Simulation summary

Ga vacancy near the SiO2/GaN(1-100) interface, d = 1.5 Å from interface 2 into GaN, NN: 4 N | HSE06 (remark: one site in one model; a metastable level; the defect moves or rebonds away from this site; this method missed its lab check) | vertical transition level relative to the valence band maximum of GaN, q = +2 → +1: 1.63 eV | E_relax after vertical transition (+2 → +1): 0.98 eV | vertical transition level relative to the valence band maximum of GaN, q = +1 → +2: -0.14 eV | E_relax after vertical transition (+1 → +2): 0.80 eV | mass-weighted distortion ΔQ (+2/+1): 4.2 amu^½ Å